| formula | case | method | remark | d_Cu–P of the adsorbed species [Å] | d_C–P of the adsorbed species [Å] |
|---|---|---|---|---|---|
| Cu(P(CH3)3)(acac) adsorbed on Al-terminated θ-CuAl2(001) precovered with 10.9 Al per nm² | 1.83 nm² cell, acac: acetylacetonate | rev-vdW-DF2 | the surface itself rearranges; an adsorbed state may be short-lived; it may split as it lands | 2.27 | 1.83 |